First-principles data

Crystal	Case	Functional	Remark	Energy of the heaped or upright form less the flat-lying form [eV]
GaAs(110)-supported Bi_2 cluster (bare support)	non-reacted adsorption configuration	rev-vdW-DF2	the same calculation in r2SCAN+rVV10 missed its lab check	1.07
adsorbed magnesium cluster of 6 atoms on single-layer MoSe<sub>2</sub>	non-reacted adsorption configuration	rev-vdW-DF2	the same calculation in r2SCAN+rVV10 missed its lab check; a larger cell may hold a lower, longer shape; rests on an intact structure that is metastable against reacting with the surface	0.27
2-atom Rh nanocluster on β-Si<sub>3</sub>N<sub>4</sub>(10-10) whose surface holds 4.5 NH<sub>2</sub> and 4.5 NH per nm²	non-reacted adsorption configuration	DFT (PBEsol)	the same calculation in r2SCAN+rVV10 missed its lab check; may include a change of the surface itself; an atom lies within the surface	-0.12